{"compound": "Au(111) on LaScO3(001)", "method": "r²SCAN+rVV10", "interfacial separation [Å]": 2.32}
{"compound": "InAs(110)/AgInSe2(110) interface", "method": "r²SCAN+rVV10 with HSE06 band edges", "remark": "not checked against measurements", "valence-band offset (InAs minus AgInSe2) [eV]": 0.48, "conduction-band offset (InAs minus AgInSe2) [eV]": -0.12}